Simulation summary

HSE06 + SOC gives the Ga<sub>0.1875</sub>Al<sub>0.8125</sub>Sb/InSb<sub>0.375</sub>As<sub>0.625</sub> heterojunction, strained to GaSb (001) (remark: a layer has next to no gap) an electron barrier from the first layer into the second of -1.209 eV, a hole barrier from the first layer into the second of -0.140 eV, a theoretical first layer's gap of 1.371 eV and a theoretical second layer's gap of 0.022 eV.
HSE06 + SOC predicts that InAs/In0.4375Ga0.5625As0.25Sb0.75 on GaSb(001) has an electron barrier from the first layer into the second of 0.555 eV, a hole barrier from the first layer into the second of -0.563 eV, a theoretical first layer's gap of 0.263 eV and a theoretical second layer's gap of 0.254 eV.
a dielectric-dependent hybrid + SOC predicts that the BaZrO<sub>3</sub>/Pb<sub>0.5</sub>Sr<sub>0.5</sub>ZrO<sub>3</sub> heterojunction, strained to BaZr<sub>0.25</sub>Hf<sub>0.75</sub>O<sub>3</sub> (001) (remark: this method failed a lab check: barrier for electrons) has an electron barrier from the first layer into the second of 0.241 eV.
HSE06 + SOC gives the Al<sub>0.625</sub>Ga<sub>0.375</sub>As<sub>0.8125</sub>P<sub>0.1875</sub>/In<sub>0.3125</sub>Al<sub>0.6875</sub>As<sub>0.5</sub>P<sub>0.5</sub> heterojunction, strained to GaAs (001) an electron barrier from the first layer into the second of -0.056 eV, a hole barrier from the first layer into the second of 0.116 eV, a theoretical first layer's gap of 1.923 eV and a theoretical second layer's gap of 1.983 eV.
a dielectric-dependent hybrid + SOC predicts that the Ag<sub>0.5</sub>K<sub>0.5</sub>TaO<sub>3</sub>/K<sub>0.5</sub>Na<sub>0.5</sub>Ta<sub>0.25</sub>Nb<sub>0.75</sub>O<sub>3</sub> heterojunction, strained to PbSn<sub>0.5</sub>Ti<sub>0.5</sub>O<sub>3</sub> (001) (remark: this method failed a lab check: barrier for electrons) has an electron barrier from the first layer into the second of -0.585 eV.
HSE06 + SOC predicts that the Ga<sub>0.5625</sub>Al<sub>0.4375</sub>Sb/Ga<sub>0.6875</sub>Al<sub>0.3125</sub>Sb heterojunction, strained to GaSb (110) has an electron barrier from the first layer into the second of -0.074 eV, a hole barrier from the first layer into the second of -0.051 eV, a theoretical first layer's gap of 1.107 eV and a theoretical second layer's gap of 0.983 eV.
HSE06 + SOC predicts that the Sn<sub>0.125</sub>Si<sub>0.875</sub>/Ge<sub>0.28125</sub>Si<sub>0.71875</sub> heterojunction, strained to Si (001) has an electron barrier from the first layer into the second of 0.122 eV, a hole barrier from the first layer into the second of 0.193 eV, a theoretical first layer's gap of 0.600 eV and a theoretical second layer's gap of 0.915 eV.
HSE06 + SOC predicts that the Al<sub>0.6875</sub>Ga<sub>0.3125</sub>As<sub>0.75</sub>Sb<sub>0.25</sub>/In<sub>0.25</sub>Ga<sub>0.75</sub>As<sub>0.625</sub>Sb<sub>0.375</sub> heterojunction, strained to InP (001) has an electron barrier from the first layer into the second of -0.566 eV, a hole barrier from the first layer into the second of -0.435 eV, a theoretical first layer's gap of 1.497 eV and a theoretical second layer's gap of 0.496 eV.
HSE06 + SOC predicts that the GaP<sub>0.75</sub>As<sub>0.25</sub>/GaP heterojunction, strained to AlP<sub>0.9375</sub>Sb<sub>0.0625</sub> (110) has an electron barrier from the first layer into the second of -0.065 eV, a hole barrier from the first layer into the second of 0.125 eV, a theoretical first layer's gap of 2.086 eV and a theoretical second layer's gap of 2.145 eV.
a dielectric-dependent hybrid + SOC predicts that the Bi<sub>0.5</sub>Y<sub>0.5</sub>GaO<sub>3</sub>/SrSnO<sub>3</sub> heterojunction, strained to PbTiO<sub>3</sub> (001) (remark: this method failed a lab check: barrier for electrons) has an electron barrier from the first layer into the second of -1.266 eV.
a dielectric-dependent hybrid + SOC gives the AgSb<sub>0.75</sub>Ta<sub>0.25</sub>O<sub>3</sub>/YScO<sub>3</sub> heterojunction, strained to KTaO<sub>3</sub> (001) (remark: this method failed a lab check: barrier for electrons) an electron barrier from the first layer into the second of 4.134 eV.
HSE06 + SOC predicts that In0.75Ga0.25As0.8125P0.1875/InP on InP(110) has an electron barrier from the first layer into the second of 0.299 eV, a hole barrier from the first layer into the second of 0.440 eV, a theoretical first layer's gap of 0.646 eV and a theoretical second layer's gap of 1.384 eV.
HSE06 + SOC gives InP0.5625Sb0.4375/InAs on InAs(001) an electron barrier from the first layer into the second of -0.468 eV, a hole barrier from the first layer into the second of 0.255 eV, a theoretical first layer's gap of 0.513 eV and a theoretical second layer's gap of 0.300 eV.
HSE06 + SOC predicts that the GaP<sub>0.125</sub>As<sub>0.875</sub>/Al<sub>0.375</sub>In<sub>0.625</sub>P heterojunction, strained to GaAs (001) has an electron barrier from the first layer into the second of 0.217 eV, a hole barrier from the first layer into the second of 0.567 eV, a theoretical first layer's gap of 1.401 eV and a theoretical second layer's gap of 2.185 eV.
HSE06 + SOC predicts that the Ge<sub>0.25</sub>Si<sub>0.75</sub>/Si<sub>0.8125</sub>Ge<sub>0.125</sub>Sn<sub>0.0625</sub> heterojunction, strained to Si (001) has an electron barrier from the first layer into the second of -0.063 eV, a hole barrier from the first layer into the second of -0.115 eV, a theoretical first layer's gap of 0.935 eV and a theoretical second layer's gap of 0.757 eV.
HSE06 + SOC gives the Al<sub>0.375</sub>Ga<sub>0.625</sub>As<sub>0.625</sub>P<sub>0.375</sub>/In<sub>0.375</sub>Ga<sub>0.625</sub>As<sub>0.3125</sub>P<sub>0.6875</sub> heterojunction, strained to GaAs (001) an electron barrier from the first layer into the second of -0.207 eV, a hole barrier from the first layer into the second of -0.061 eV, a theoretical first layer's gap of 1.879 eV and a theoretical second layer's gap of 1.611 eV.
a dielectric-dependent hybrid + SOC gives the KNb<sub>0.5</sub>Ta<sub>0.5</sub>O<sub>3</sub>/BaTiO<sub>3</sub> heterojunction, strained to BaTiO<sub>3</sub> (001) (remark: this method failed a lab check: barrier for electrons) an electron barrier from the first layer into the second of 0.133 eV.
HSE06 + SOC gives In0.375Al0.625As/In0.0625Ga0.9375As on In0.5625Ga0.4375P(110) an electron barrier from the first layer into the second of -0.286 eV, a hole barrier from the first layer into the second of -0.183 eV, a theoretical first layer's gap of 1.611 eV and a theoretical second layer's gap of 1.142 eV.
HSE06 + SOC predicts that the Sn<sub>0.0625</sub>Si<sub>0.9375</sub>/Ge<sub>0.4375</sub>Si<sub>0.5625</sub> heterojunction, strained to Si (001) has an electron barrier from the first layer into the second of 0.172 eV, a hole barrier from the first layer into the second of -0.201 eV, a theoretical first layer's gap of 0.846 eV and a theoretical second layer's gap of 0.816 eV.
a dielectric-dependent hybrid + SOC predicts that Sr0.5Pb0.5ZrO3/BaHf0.75Sn0.25O3 on LaScO3(001) (remark: this method failed a lab check: barrier for electrons) has an electron barrier from the first layer into the second of 0.763 eV.
HSE06 + SOC gives Al0.125Ga0.875N/In0.0625Al0.75Ga0.1875N on GaN(10−10) an electron barrier from the first layer into the second of 0.459 eV, a theoretical first layer's gap of 3.418 eV and a theoretical second layer's gap of 4.212 eV.
HSE06 + SOC predicts that GaAs0.1875P0.625Sb0.1875/GaP on GaP(001) has an electron barrier from the first layer into the second of 0.160 eV, a hole barrier from the first layer into the second of 0.684 eV, a theoretical first layer's gap of 1.374 eV and a theoretical second layer's gap of 2.218 eV.
a dielectric-dependent hybrid + SOC gives the SrTi<sub>0.75</sub>Hf<sub>0.25</sub>O<sub>3</sub>/Bi<sub>0.5</sub>La<sub>0.5</sub>ScO<sub>3</sub> heterojunction, strained to BaTiO<sub>3</sub> (001) (remark: this method failed a lab check: barrier for electrons) an electron barrier from the first layer into the second of 0.864 eV.
HSE06 + SOC gives the GaN/Ga<sub>0.875</sub>In<sub>0.125</sub>N heterojunction, strained to GaN (0001) an electron barrier from the first layer into the second of -0.339 eV, a theoretical first layer's gap of 3.223 eV and a theoretical second layer's gap of 2.746 eV.
HSE06 + SOC gives the MgTe<sub>0.1875</sub>S<sub>0.8125</sub>/MgSe heterojunction, strained to InP (001) an electron barrier from the first layer into the second of -0.157 eV, a hole barrier from the first layer into the second of 0.405 eV, a theoretical first layer's gap of 3.276 eV and a theoretical second layer's gap of 3.524 eV.
a dielectric-dependent hybrid + SOC predicts that the SrSnO<sub>3</sub>/Ba<sub>0.5</sub>Pb<sub>0.5</sub>Hf<sub>0.75</sub>Ti<sub>0.25</sub>O<sub>3</sub> heterojunction, strained to Ba<sub>0.5</sub>Pb<sub>0.5</sub>Hf<sub>0.75</sub>Ti<sub>0.25</sub>O<sub>3</sub> (001) (remark: this method failed a lab check: barrier for electrons) has an electron barrier from the first layer into the second of 0.657 eV.
HSE06 + SOC predicts that the In<sub>0.1875</sub>Al<sub>0.25</sub>Ga<sub>0.5625</sub>As/In<sub>0.5625</sub>Al<sub>0.125</sub>Ga<sub>0.3125</sub>P heterojunction, strained to GaAs (001) has an electron barrier from the first layer into the second of 0.116 eV, a hole barrier from the first layer into the second of 0.455 eV, a theoretical first layer's gap of 1.429 eV and a theoretical second layer's gap of 2.000 eV.
HSE06 + SOC gives the GaAs/AlAs<sub>0.375</sub>P<sub>0.4375</sub>Sb<sub>0.1875</sub> heterojunction, strained to GaAs (110) an electron barrier from the first layer into the second of -0.095 eV, a hole barrier from the first layer into the second of 0.388 eV, a theoretical first layer's gap of 1.304 eV and a theoretical second layer's gap of 1.597 eV.
HSE06 + SOC gives the In<sub>0.0625</sub>Al<sub>0.625</sub>Ga<sub>0.3125</sub>As<sub>0.875</sub>Sb<sub>0.125</sub>/In<sub>0.1875</sub>Al<sub>0.8125</sub>As<sub>0.5625</sub>Sb<sub>0.4375</sub> heterojunction, strained to InP (001) an electron barrier from the first layer into the second of 0.182 eV, a hole barrier from the first layer into the second of -0.118 eV, a theoretical first layer's gap of 1.486 eV and a theoretical second layer's gap of 1.549 eV.
HSE06 + SOC predicts that the Si0.625Ge0.34375Sn0.03125/Ge0.75Si0.25 heterojunction, strained to Ge0.75Si0.25 (001) has an electron barrier from the first layer into the second of 0.324 eV, a hole barrier from the first layer into the second of -0.201 eV, a theoretical first layer's gap of 0.802 eV and a theoretical second layer's gap of 0.925 eV.
HSE06 + SOC predicts that the Ga<sub>0.5</sub>Al<sub>0.5</sub>N/Ga<sub>0.0625</sub>Al<sub>0.9375</sub>N heterojunction, strained to AlN (0001) has an electron barrier from the first layer into the second of 0.679 eV, a theoretical first layer's gap of 4.367 eV and a theoretical second layer's gap of 5.474 eV.
HSE06 + SOC predicts that Ge/AlAs0.25P0.4375Sb0.3125 on Ge(110) (remark: this method failed a lab check: barrier for electrons) has an electron barrier from the first layer into the second of -0.165 eV.